Computed values

According to r2SCAN meta-GGA, potassium sodium mercury oxide (K2Na4Hg2O5) (space group I4/mmm, #139) (metal: Na) has a lower limit of the electrochemical stability window vs. Na of 1.06 V, a Q_red (first step, Na uptake) of 95 mAh/g, an anodic limit vs. Na of 1.68 V and a theoretical Na capacity of the first oxidation plateau of 41 mAh/g.